First-principles data

1. Li2 Nb1 O6 Ta1 in R3, neutral Liᵢ, 40-atom supercell, referenced to the pure elements: PET-OMat-S (machine-learned potential) E_f -1.30 eV
2. Mo1 S4 Ta1 in P6̄m2, As_{S} (next to 3 Ta), 1 in every 16 substituted: rev-vdW-DF2 unit cell dimension a 3.239 Å, c-axis length 12.37 Å, average distance from the dopant site to its 3 nearest neighbors 2.647 Å, relative change in volume per atom 0.483 %
3. N1 Zr1 in P6₃/mmc, (101̄0)-oriented surface, 8.2 Å thick layer: MACE-MPA-0 (machine-learned potential) surface energy σ 2.05 J/m^2
4. Al1 As2 Ga1 in P3m1, (112̄0)-oriented surface, 10.0 Å thick layer: PBE+D3 EA 3.82 eV
5. Ga1 In1 O3 in R3̄, (0001)-oriented surface, 14.3 Å thick layer: r²SCAN calculated E_g^dir 2.352 eV; vs experiment: bulk Ga1 In1 O3 (β-Ga2O3 type, C2/m): band gap = 3.3 eV (approximate)
6. Fe2 Se1 Te1 in P4/nmm, nanosheet, 1L: PBE+D3(BJ) largest single-site spin moment (m_max) 1.804 μ_B
7. Al3 Mo3 Ti1 in R3, Zr_{Ti}, 1 in every 5 substituted: DFT-LDA substitutional energy 0.56 eV
8. S5 Sc4 Se1, nanosheet: HSEsol (remark: doubtful) EA 5.07 eV